Simulation summary

formula & space group & functional & remark & formation energy [eV per atom] \\
\hline
Al4 As7 Ga4 Sb1 & Pm & PET-MAD-S 1.6 (machine-learned potential) & - & -0.49 \\
Cl1 Li4 P1 & R-3m & DFT (PBEsol) & - & -0.98 \\
Cr2 Cs2 F9 Rb1 & P63/mmc & PBE+U & - & -3.11 \\
Hf1 O6 Si2 & C222 & DFT (PBE) & - & -2.95 \\
Co2 Cu1 Ni1 & Imm2 & MACE-MPA-0 (machine-learned potential) & - & 0.09 \\
LuTaO4 & P-4m2 & DFT-LDA & - & -3.59 \\
TiNiAl2 & P3m1 & SevenNet-l3i5 (machine-learned potential) & - & -0.25 \\
PbSnSbBi & R3m & DFT (PBE) & - & 0.14 \\
ordered Sn1.5Si0.5C & Cm & PET-OMat-S (machine-learned potential) & - & 0.58 \\
MgCd3O4 & P3m1 & DFT (PBE) & doubtful: it includes the strain energy of another functional's geometry & -1.28 \\
ZrMoS4 & P-6m2 & PET-OMAD-S (machine-learned potential) & doubtful: it includes the strain energy of another functional's geometry & -1.12 \\
As1 Na2 P1 Re2 & P4mm & PW91 & - & -0.16 \\
Al4 Cu1 Ru1 & P4/mmm & PET-OMAD-S (machine-learned potential) & - & -0.27 \\
ordered Al0.5In0.5Sb & F-43m & SCAN & doubtful: it includes the strain energy of another functional's geometry & -0.17 \\
In2TaNbO8 & I-4m2 & DFT-LDA & - & -2.37 \\
As1 P1 S6 V2 & Cm & DFT-LDA & doubtful: it includes the strain energy of another functional's geometry & -0.57 \\